DFT results

When the fluorine-phosphorus pair (F_N–P_N) in GaN (charge +1, spin 1/2, about C1 symmetry, nucleus: Ga with 4 N at 1.94 to 1.95 Å, 3.14 Å from the atom with the most spin) is calculated with PBEsol on HSE06 geometries (remark: this charge is never the stable one; the isotropic part lacks core polarization), the gallium-69 contact hyperfine constant is 58.1 MHz and the b(⁶⁹Ga) (axial hf term, A∥ = a + 2b) is 3.19 MHz.